formula  symmetry  case  functional  remark  result
Ca2CuO3  Immm  Sn substituting for Ca, 1 in 10  DFT-PBEsol  -  substitution energy 4.45 eV
TiWCu  -  (100) film, about 8 Å thick (on the ordered crystal's own axes)  N12  -  work function Φ 3.50 eV
beta-Cr2N  P-31m  In substituting for Cr, 1 in 18  vdW-DF-cx  -  DOS near E_F (about ±0.4 eV) 1.024 states/eV per atom
RhCu5  #155  (10-10) surface plane, 3.8-Å-thick slab  DFT-PBEsol  -  DOS near E_F (about ±0.2 eV) 0.722 states/eV per atom
Sc6As2Te3Se  P-1  Cl substituting for Te (site 1 of 2), 1 in 9  r2SCAN+SOC  -  DOS near E_F (about ±0.4 eV) 0.512 states/eV per atom
Hf2MoSi2  #127  (1 0 0) surface plane, 13.2-Å-thick slab  DFT-r2SCAN  -  work function Φ 4.12 eV
ZnSbI  #63  sheet, layer count 2  HSE06+D3  -  E_vac − E_VBM 5.25 eV
YTi2Rh3  #123  -  DFT-r2SCAN  -  volume per atom 16.5 Å³ per atom
Pt2Cu3  #84  (1 1 0) surface plane, 8.2-Å-thick slab  DFT-r2SCAN  -  average nearest-neighbor distance ⟨d_NN⟩ 2.510 Å; extent of the slab's atomic coordinates along the surface normal 7.201 Å; shortest interatomic distance 2.438 Å
Ca2Zn3Ge  #26  -  DFT-HSE06  doubtful: it includes the strain energy of another functional's geometry  formation energy per atom -0.39 eV atom⁻¹
La6SiP2Se3  #12  neutral hydrogen interstitial, pure-element reservoirs, 36-atom supercell  DFT-r2SCAN  -  E_f -0.05 eV
BaCuGe3  Fmm2  -  MACE-MPA-0 (machine-learned potential)  -  bulk modulus K 56 GPa
Cr2RhN  #160  (11-20) surface plane, 6.7-Å-thick slab  DFT-r2SCAN  -  magnetization M 1.42 μB per atom
Ta2NiS4  #164  sheet, layer count 2  v2-sregTM  -  DOS near E_F (about ±0.2 eV) 0.429 states/eV per atom; spin polarisation near the Fermi level -5.46 %; largest on-site spin moment 0.842 μB
ScAgSe2  #19  (1 0 0) surface plane, 9.9-Å-thick slab  r2SCAN+D3(BJ)  -  electron affinity χ 4.28 eV
Cu2GeSTe2  #8  neutral germanium vacancy, pure-element reservoirs, 30-atom supercell  DFT (LDA)  doubtful: it includes the strain energy of another functional's geometry  E_f 1.18 eV
MgHg2Se3  #44  (0 1 0) surface plane, 12.9-Å-thick slab  SevenNet-0 (machine-learned potential)  -  specific surface energy 0.11 J m⁻²
BaHfS3  R-3c  -  DFT-HSE06  -  volume per atom 24.6 Å³ per atom
PtIn5  #12  substitutional mercury impurity at the indium site (site 3 of 4), substituted fraction x = 1/20  DFT-PBEsol  -  lattice parameter a 9.915 Å; b-axis lattice constant 9.983 Å; length of lattice vector c 7.437 Å; mean dopant–neighbour distance over the 9 closest atoms 3.060 Å; relative change in mean atomic volume -0.169 %
CuCd2GaSe4  #31  -  PET-OMAD-S+D3(BJ) (machine-learned potential)  -  formation energy per atom -0.42 eV atom⁻¹
AgZnCdAlS4  #82  -  DFT-HSE06  -  hole conductivity effective mass (directional harmonic mean) 0.706 m₀; energy relative to the composition-weighted average of AgZn2AlS4 and AgCd2AlS4 in their I-42m forms -1.803 meV per atom
BaCuAs  #109  -  DFT-HSE06  -  formation energy per atom -0.88 eV atom⁻¹
TiOsRuSi  #216  -  RPA@r2SCAN  -  energy relative to the composition-weighted average of TiRu2Si and TiOs2Si in their Fm-3m forms -12.35 meV per atom
Sr3Ca3Sn10  #5  -  SevenNet-0 (machine-learned potential)  -  speed of sound (shear waves, polycrystal) 1.071 km s⁻¹; Debye temperature from elastic constants 115.5 K